Calculated properties

At the r2SCAN meta-GGA level, Ga4In2O9 in P-3c1, no. 165 shows a bulk modulus B of 211 GPa.

At the r2SCAN meta-GGA level, VZrSi in P4/nmm, no. 129 shows a mass density of 5.77 g cm⁻³, a decomposition energy ΔE_d (compound minus competing phases) of -68 meV per atom, an E_coh of 5.81 eV atom⁻¹ and a density of states at the Fermi level of 0.43 per eV per atom.